| crystal | symmetry | system | measured | method | result |
|---|---|---|---|---|---|
| monoclinic ordered Sn₀.₅Ge₀.₅ | P2₁ | - | - | PET-OMAD-S (machine-learned potential) | Voigt–Reuss–Hill shear modulus 24.28 GPa; polycrystalline Young's modulus (Hill) 61.57 GPa; Poisson's ratio (Voigt–Reuss–Hill average) 0.268; theoretical Vickers hardness (Hv, empirical model) 3.666 GPa; speed of sound (longitudinal, polycrystalline) 3.464 km/s; transverse elastic wave velocity in the polycrystal 1.950 km/s |
| orthorhombic RbCaClBr₂ | Cmcm | - | - | PET-MAD-S 1.6 (machine-learned potential) | Voigt–Reuss–Hill shear modulus 12.15 GPa; polycrystalline Young's modulus (Hill) 30.66 GPa; Poisson's ratio (Voigt–Reuss–Hill average) 0.262; speed of sound (longitudinal, polycrystalline) 3.388 km/s; transverse elastic wave velocity in the polycrystal 1.924 km/s; θD from the mean sound velocity 199.6 K |
| Ir2Pt2Ni3Al7 | P4/mmm | - | - | MACE-MPA-0 (machine-learned potential) | Voigt–Reuss–Hill shear modulus 67.15 GPa; polycrystalline Young's modulus (Hill) 181.4 GPa; elastic constant C11 290.4 GPa; elastic constant C12 145.3 GPa; elastic constant C13 185.1 GPa; elastic constant C33 219.7 GPa |
| rhombohedral Ru₃Co₂Ga₅ | R3̄m | - | - | MACE-MPA-0 (machine-learned potential) | Voigt–Reuss–Hill shear modulus 77.43 GPa; polycrystalline Young's modulus (Hill) 203.7 GPa; elastic constant C11 293.7 GPa; elastic constant C12 132.5 GPa; elastic constant C13 127.4 GPa; elastic constant C33 295.6 GPa |
| orthorhombic Mg₂CuGaSe₄ | Aem2 | - | - | PET-MAD-S 1.6 (machine-learned potential) | Voigt–Reuss–Hill shear modulus 22.13 GPa; polycrystalline Young's modulus (Hill) 58.44 GPa; highest Γ-point phonon frequency of the simulation cell 317.9 cm⁻¹; total energy with respect to the I4̄2m-ordered phase 6.763 meV atom⁻¹; Poisson's ratio (Voigt–Reuss–Hill average) 0.320; speed of sound (longitudinal, polycrystalline) 4.418 km/s |
| rhombohedral Mg₄Zn₃O₇ | R3m | - | - | rigid-ion Morse (force field) | Voigt–Reuss–Hill shear modulus 105.8 GPa; polycrystalline Young's modulus (Hill) 264.6 GPa; energy relative to the R3̄m ordering with 14% unlike pairs -0.135 meV atom⁻¹; Poisson's ratio (Voigt–Reuss–Hill average) 0.251; speed of sound (longitudinal, polycrystalline) 7.855 km/s; transverse elastic wave velocity in the polycrystal 4.528 km/s |
| tetragonal Ti₂MnRh₂AuGa₂ | P4̄m2 | on the lattice of Ti2MnRh2CuGa2 | - | PET-OMat-S (machine-learned potential) | Voigt–Reuss–Hill shear modulus 66.11 GPa; polycrystalline Young's modulus (Hill) 180.7 GPa; elastic constant C11 340.2 GPa; elastic constant C12 124.4 GPa; elastic constant C13 206.5 GPa; elastic constant C33 273.0 GPa |
| monoclinic Ru₃Co₄Ag | Cm | - | - | PET-OMat-S (machine-learned potential) | Voigt–Reuss–Hill shear modulus 84.23 GPa; polycrystalline Young's modulus (Hill) 220.1 GPa; Poisson's ratio (Voigt–Reuss–Hill average) 0.306; speed of sound (longitudinal, polycrystalline) 5.383 km/s; transverse elastic wave velocity in the polycrystal 2.845 km/s; θD from the mean sound velocity 403.7 K |
| monoclinic silicon(IV) sulfide (SiS₂) | C2/m | - | - | PBEsol | Voigt–Reuss–Hill shear modulus 49.27 GPa; polycrystalline Young's modulus (Hill) 119.4 GPa; Poisson's ratio (Voigt–Reuss–Hill average) 0.211; speed of sound (longitudinal, polycrystalline) 6.671 km/s; transverse elastic wave velocity in the polycrystal 4.035 km/s |
| tetragonal MgSc₂Rh | P4/mmm | - | - | PET-OMat-S (machine-learned potential) | Voigt–Reuss–Hill shear modulus 32.72 GPa; polycrystalline Young's modulus (Hill) 84.62 GPa; elastic constant C11 120.2 GPa; elastic constant C12 66.30 GPa; elastic constant C13 51.07 GPa; elastic constant C33 70.19 GPa |
| Ni4Ru3Al | Pmmm | - | - | MACE-MPA-0 (machine-learned potential) | Voigt–Reuss–Hill shear modulus 93.75 GPa; polycrystalline Young's modulus (Hill) 244.0 GPa; Poisson's ratio (Voigt–Reuss–Hill average) 0.301; speed of sound (longitudinal, polycrystalline) 5.903 km/s; transverse elastic wave velocity in the polycrystal 3.148 km/s; θD from the mean sound velocity 452.4 K |
| rhombohedral Ga₅Al₂As₃Sb₄ | R3m | - | - | SevenNet-0 (machine-learned potential) | Voigt–Reuss–Hill shear modulus 19.32 GPa; polycrystalline Young's modulus (Hill) 50.96 GPa; elastic constant C11 74.49 GPa; elastic constant C12 34.23 GPa; elastic constant C13 31.34 GPa; elastic constant C33 79.38 GPa |
| HfZr6In | Cmmm | Cmmm order | - | PET-OMat-S (machine-learned potential) | Voigt–Reuss–Hill shear modulus 32.30 GPa; polycrystalline Young's modulus (Hill) 85.87 GPa; highest Γ-point phonon frequency of the simulation cell 172.8 cm⁻¹; total energy with respect to the P4/mmm-ordered phase 14.51 meV atom⁻¹; Poisson's ratio (Voigt–Reuss–Hill average) 0.330; speed of sound (longitudinal, polycrystalline) 4.082 km/s |
| monoclinic nitrogen(IV) oxide (NO₂) | P2₁/c | - | - | rev-vdW-DF2 | Voigt–Reuss–Hill shear modulus 5.78 GPa; polycrystalline Young's modulus (Hill) 14.67 GPa; Poisson's ratio (Voigt–Reuss–Hill average) 0.270 |
| NaBaCdSb | F-43m | - | - | PET-OMat-S+D3(BJ) (machine-learned potential) | Voigt–Reuss–Hill shear modulus 10.87 GPa; polycrystalline Young's modulus (Hill) 28.66 GPa; elastic constant C11 41.60 GPa; elastic constant C12 18.52 GPa; elastic constant C44 10.45 GPa; Poisson's ratio (Voigt–Reuss–Hill average) 0.318 |
| Cu8Sn | I4/mmm | - | - | PET-OMat-S (machine-learned potential) | Voigt–Reuss–Hill shear modulus 38.96 GPa; polycrystalline Young's modulus (Hill) 105.9 GPa; elastic constant C11 189.5 GPa; elastic constant C12 75.32 GPa; elastic constant C13 112.0 GPa; elastic constant C33 153.2 GPa |
| tetragonal magnesium scandium selenide (MgSc₂Se₄) | P4̄2m | - | - | PET-OMat-S (machine-learned potential) | Voigt–Reuss–Hill shear modulus 9.00 GPa; polycrystalline Young's modulus (Hill) 24.09 GPa; elastic constant C11 33.18 GPa; elastic constant C12 22.92 GPa; elastic constant C13 20.20 GPa; elastic constant C33 30.90 GPa |
| cubic Ru₇Cu | Fm3̄m | - | - | MACE-MPA-0 (machine-learned potential) | Voigt–Reuss–Hill shear modulus 151.6 GPa; polycrystalline Young's modulus (Hill) 386.8 GPa; elastic constant C11 426.4 GPa; elastic constant C12 218.0 GPa; elastic constant C44 194.9 GPa; Poisson's ratio (Voigt–Reuss–Hill average) 0.276 |
| tetragonal Ni₅In₂Bi | I4/mmm | - | - | PET-OMat-S (machine-learned potential) | Voigt–Reuss–Hill shear modulus 31.42 GPa; polycrystalline Young's modulus (Hill) 86.85 GPa; elastic constant C11 135.1 GPa; elastic constant C12 118.9 GPa; elastic constant C13 112.4 GPa; elastic constant C33 150.5 GPa |
| trigonal BaSrMgH₆ | P3m1 | - | - | N12 | Voigt–Reuss–Hill shear modulus 36.21 GPa; polycrystalline Young's modulus (Hill) 84.93 GPa; elastic constant C11 96.22 GPa; elastic constant C12 14.62 GPa; elastic constant C13 21.41 GPa |
| monoclinic C₁₈F₁₂ | C2/c | - | - | rVV10 | Voigt–Reuss–Hill shear modulus 3.80 GPa; polycrystalline Young's modulus (Hill) 10.30 GPa; Poisson's ratio (Voigt–Reuss–Hill average) 0.354 |
| Nb7Ru | Im-3m | - | - | MACE-MPA-0 (machine-learned potential) | Voigt–Reuss–Hill shear modulus 44.40 GPa; polycrystalline Young's modulus (Hill) 124.0 GPa; elastic constant C11 334.7 GPa; elastic constant C12 130.8 GPa; elastic constant C44 23.48 GPa; Poisson's ratio (Voigt–Reuss–Hill average) 0.396 |
| hexagonal KIrS₂ | P6₃/mmc | - | - | PET-OMat-S (machine-learned potential) | Voigt–Reuss–Hill shear modulus 33.06 GPa; polycrystalline Young's modulus (Hill) 84.95 GPa; elastic constant C11 147.6 GPa; elastic constant C12 56.26 GPa; elastic constant C13 43.26 GPa; elastic constant C33 65.98 GPa |
| P | P2/m | - | P (white, I-43m): shear modulus 1.77 GPa, Young's modulus 4.61 GPa, Poisson's ratio 0.335 | r²SCAN+D3(BJ) | Voigt–Reuss–Hill shear modulus 24.60 GPa; polycrystalline Young's modulus (Hill) 59.58 GPa; Poisson's ratio (Voigt–Reuss–Hill average) 0.211 |
| tetragonal aluminum(II) oxide (AlO) | P4₁2₁2 | on the lattice of GaO | - | MACE-MPA-0+D3(BJ) (machine-learned potential) | Voigt–Reuss–Hill shear modulus 38.83 GPa; polycrystalline Young's modulus (Hill) 100.6 GPa; elastic constant C11 102.0 GPa; elastic constant C12 67.14 GPa; elastic constant C13 62.94 GPa; elastic constant C33 161.6 GPa |
| trigonal KMnBiCl₆ | P312 | - | - | PET-OMat-S (machine-learned potential) | Voigt–Reuss–Hill shear modulus 6.02 GPa; polycrystalline Young's modulus (Hill) 15.85 GPa; elastic constant C11 31.87 GPa; elastic constant C12 17.24 GPa; elastic constant C13 9.03 GPa; elastic constant C33 13.31 GPa |
| rhombohedral CaGa₂GeO₆ | R3̄ | - | - | r2SCAN | Voigt–Reuss–Hill shear modulus 68.12 GPa; polycrystalline Young's modulus (Hill) 173.3 GPa; elastic constant C11 324.7 GPa; elastic constant C12 111.3 GPa; elastic constant C13 48.94 GPa |
| Zr3TiSb2As2 | P-3m1 | P3m1 order with 5% unlike pairs | - | PET-MAD-S 1.6 (machine-learned potential) | Voigt–Reuss–Hill shear modulus 54.82 GPa; polycrystalline Young's modulus (Hill) 139.8 GPa; highest Γ-point phonon frequency of the simulation cell 269.0 cm⁻¹; Poisson's ratio (Voigt–Reuss–Hill average) 0.275; speed of sound (longitudinal, polycrystalline) 5.078 km/s; transverse elastic wave velocity in the polycrystal 2.828 km/s |
| tetragonal FePt₃Ni₁₂ | P4/mmm | - | - | MACE-MPA-0 (machine-learned potential) | Voigt–Reuss–Hill shear modulus 93.71 GPa; polycrystalline Young's modulus (Hill) 245.2 GPa; elastic constant C11 293.6 GPa; elastic constant C12 172.5 GPa; elastic constant C13 173.9 GPa; elastic constant C33 288.9 GPa |
| orthorhombic RuAl₂ | Cmcm | - | - | PET-OMat-S (machine-learned potential) | Voigt–Reuss–Hill shear modulus 86.08 GPa; polycrystalline Young's modulus (Hill) 219.2 GPa; E − E(Fddd) 37.30 meV atom⁻¹; Poisson's ratio (Voigt–Reuss–Hill average) 0.274; speed of sound (longitudinal, polycrystalline) 6.718 km/s; transverse elastic wave velocity in the polycrystal 3.751 km/s |
| orthorhombic CaY₂Au₂AgIn₃ | Imm2 | - | - | PET-MAD-S 1.6 (machine-learned potential) | Voigt–Reuss–Hill shear modulus 29.04 GPa; polycrystalline Young's modulus (Hill) 76.31 GPa; highest Γ-point phonon frequency of the simulation cell 194.5 cm⁻¹; total energy with respect to the Amm2-ordered phase -2.278 meV atom⁻¹; Poisson's ratio (Voigt–Reuss–Hill average) 0.314; speed of sound (longitudinal, polycrystalline) 3.548 km/s |
| monoclinic C₅H₁₀F₆N₂O₄Se₂ | P2₁/c | - | - | rVV10 | Voigt–Reuss–Hill shear modulus 4.09 GPa; polycrystalline Young's modulus (Hill) 10.79 GPa; Poisson's ratio (Voigt–Reuss–Hill average) 0.320 |